Computed values

With HSE06 on r2SCAN+rVV10 geometries, we obtain for orthorhombic antipolar HfO2 (space group No. 61, Pbca) containing lithium on 6.25% of its cation sites and charge-balancing oxygen vacancies on 4.69% of its O sites (0 GPa, Hf30Li2O61 quasirandom supercell, single configuration) (remark: not checked against measurements) a ΔE relative to the polar Pca2_1 phase of -2.4 meV per formula unit. With HSE06 on r2SCAN+rVV10 geometries, we obtain for P42/nmc tetragonal Hf0.75Zr0.25O2, Gd on 12.5% of cation sites, compensating O vacancies on 3.12% of O sites (0 GPa, Hf21Zr7Gd4O62 quasirandom supercell, single configuration) (remark: the same calculation in r2SCAN+rVV10 missed its lab check; nearer to cubic than to tetragonal) a ΔE relative to the polar Pca2_1 phase of -2.3 meV per formula unit. With DFT (r2SCAN), we obtain for monoclinic (P21/c) HfO2 with Ba on 3.12% of the cation sites and Ta on 6.25% of the cation sites (stress-free, one quasi-random Hf29Ta2BaO64 cell) (remark: not checked against measurements) a ΔE relative to the polar Pca2_1 phase of -51.6 meV per formula unit. With DFT-LDA, we obtain for monoclinic (P21/c) HfO2 with La on 6.25% of the cation sites and compensating vacancies on 1.56% of the O sites, with the dopants filling adjacent cation planes in turn, normal to the polar phase's b axis (stress-free, Hf30La2O63 cell) (remark: not checked against measurements) a ΔE relative to the polar Pca2_1 phase of -26.4 meV per formula unit. With r2SCAN+rVV10, we obtain for Al,W co-doped antipolar orthorhombic Pbca HfO2 with 12.5% Al and 6.25% W on the cation sites (0 GPa, Hf26Al4W2O64 quasirandom supercell, single configuration) (remark: not checked against measurements) a ΔE relative to the polar Pca2_1 phase of 20.5 meV per formula unit. With HSE06 on r2SCAN+rVV10 geometries, we obtain for scandium and vanadium co-doped tetragonal-phase ZrO2 (P42/nmc), at 9.38% and 9.38% of cation sites, respectively (0 GPa, Zr26Sc3V3O64 quasirandom supercell, single configuration) (remark: the same calculation in r2SCAN+rVV10 missed its lab check) a ΔE relative to the polar Pca2_1 phase of -32.8 meV per formula unit.